DFT results

Mg2RhB6 in Cmmm by r2SCAN, from the elastic constants → longitudinal elastic wave velocity of the polycrystalline aggregate 9.32 km/s, shear-wave speed in the polycrystal 5.64 km/s, elastic Debye temperature 871 K